{"compound": "Rh2CoAs", "space_group": "I4/mmm", "method": "DFT-HSE06", "lowest optical phonon frequency at Γ (imaginary shown as negative) [1/cm]": 59.63}
{"compound": "PtFe6Ni7", "space_group": "P4/mmm", "system": "under an applied pressure of 3 GPa", "method": "DFT-r2SCAN", "net magnetization [μB/atom]": 1.58}
{"compound": "ordered Mg0.25Hg0.75S", "space_group": "C2/m", "system": "keeping the MgHg3Se4 lattice", "method": "DFT-HSE06", "calculated energy gap [eV]": 1.51}
{"compound": "Sb4S3Se2Te", "space_group": "P3m1", "system": "+0.75% uniaxial strain along [1-100]", "method": "r2SCAN+D3(BJ)", "calculated energy gap [eV]": 0.48}
{"compound": "C10H12N2O8Te2", "space_group": "P-1", "method": "r2SCAN0", "calculated smallest direct gap [eV]": 5.425}
{"compound": "Sr2TeI2", "space_group": "R-3m", "method": "PBEsol+D3(BJ)", "remark": "without LO-TO splitting", "highest optical phonon frequency at Γ [1/cm]": 160}
{"compound": "ordered Sr0.75Ca0.25Ag2", "space_group": "C2", "system": "under an applied pressure of 1 GPa", "method": "DFT-r2SCAN", "volume per atom [A^3/atom]": 24.4}
{"compound": "PdPtSe2O6", "space_group": "P-1", "system": "-2% uniaxial strain along [001]", "method": "DFT-HSE06", "calculated smallest direct gap [eV]": 2.849}